Calculated properties

At the PET-OMat-S (machine-learned potential) level, trigonal Ru7Al2 (P-3m1) shows a single-crystal elastic constant C44 of 74.02 GPa, a Hill-averaged Poisson ratio of 0.327, an isotropic aggregate V_P of 5.985 km/s, an aggregate shear-wave velocity V_S of 3.034 km/s and a Θ_D (elastic) of 419.9 K.
According to r2SCAN+rVV10, SnPb2O4 (P1) has a Pb–neighbour distance averaged over the 3 closest atoms of 2.201 Å.